co-substituted Sc_Al–O_N pair at the 180° (10-10) DW in wurtzite-phase AlN, m-plane IDB*, defect in the +1 charge state at (0.333, 0.667, 0) + (-0.333, 0.333, 0), nonpolar parent setting, areal density 1/(93 Å²) | r2SCAN on r2SCAN+rVV10 geometries (remark: not checked against measurements; uncorrected for its images' field, which can attract the wall) | binding energy to the wall (positive if they attract) 0.199 eV | size of its energy difference between the two domains 0.000 eV